{"compound": "AlScO3", "space_group": "P21/m", "method": "DFT-PBEsol", "Hill-averaged shear modulus GH [GPa]": 77.80, "E_VRH [GPa]": 197.8, "Poisson's ratio (Voigt–Reuss–Hill average)": 0.271, "longitudinal acoustic velocity (polycrystalline average) [km s⁻¹]": 8.122, "transverse acoustic velocity vT in polycrystalline form [km s⁻¹]": 4.551, "observed": "AlScO3 (perovskite, Pnma): shear modulus 140 GPa (isotropic aggregate), longitudinal speed of sound 10.08 km/s (isotropic aggregate value), transverse speed of sound 5.72 km/s (isotropic aggregate value)"}
{"compound": "ordered HgS0.25Se0.25Te0.5", "space_group": "I-42m", "method": "DFT-PBEsol", "Hill-averaged shear modulus GH [GPa]": 13.04, "E_VRH [GPa]": 35.86, "elastic stiffness c11 [GPa]": 58.56, "elastic stiffness c12 [GPa]": 42.93, "elastic stiffness c13 [GPa]": 42.36, "elastic stiffness c33 [GPa]": 58.07}
{"compound": "VRuPdAu", "space_group": "Pmmm", "method": "PET-OMat-S (machine-learned potential)", "Hill-averaged shear modulus GH [GPa]": 98.48, "E_VRH [GPa]": 253.2, "Poisson's ratio (Voigt–Reuss–Hill average)": 0.285, "longitudinal acoustic velocity (polycrystalline average) [km s⁻¹]": 5.082, "transverse acoustic velocity vT in polycrystalline form [km s⁻¹]": 2.785, "Debye temperature (elastic) [K]": 375.8}
{"compound": "ordered AlP0.25As0.25Sb0.5", "space_group": "I-4", "method": "PET-MAD-S 1.6 (machine-learned potential)", "Hill-averaged shear modulus GH [GPa]": 34.72, "E_VRH [GPa]": 87.42, "elastic stiffness c11 [GPa]": 92.04, "elastic stiffness c12 [GPa]": 44.27, "elastic stiffness c13 [GPa]": 45.23, "elastic stiffness c33 [GPa]": 90.68}